DFT results

Q: What does DFT-PBE give for molybdenum ruthenium nitride (MoRuN₂) in Cmc2₁ (ε_biax = +2% in the (001) plane)?
A: The longest Mo–neighbour distance in the first coordination sphere is 2.304 Å and the lattice strain perpendicular to the (001) planes is -2.174 %.

Q: What does DFT-PBEsol give for TaMoGeSi₃ in Amm2 (ε_biax = -0.75% in the (001) plane)?
A: The longest Mo–neighbour distance in the first coordination sphere is 2.694 Å and the lattice strain perpendicular to the (001) planes is 0.331 %.

Q: What does rev-vdW-DF2 give for tungsten molybdenum telluride (WMo₃Te₈) in Imm2 (uniaxial strain ε = -1.5% along [100])?
A: The longest Mo–neighbour distance in the first coordination sphere is 2.737 Å and the strain averaged over the two transverse directions is 0.306 %.

Q: What does DFT-PBE give for Ba₂Sr₂MoRuO₈ in Amm2 (ε_biax = -2% in the (001) plane)?
A: The longest Mo–neighbour distance in the first coordination sphere is 2.102 Å and the lattice strain perpendicular to the (001) planes is 1.394 %.

Q: What does PBE+D3(BJ) give for tungsten molybdenum selenide (WMoSe₄) in Pmmn (uniaxial strain ε = +1% along [010])?
A: The longest Mo–neighbour distance in the first coordination sphere is 2.533 Å and the strain averaged over the two transverse directions is -0.051 %.

Q: What does DFT-PBEsol give for Bi2MoO6 in Cmce (at 12 GPa)?
A: The longest Mo–neighbour distance in the first coordination sphere is 1.897 Å and the relative volume change is -9.200 %.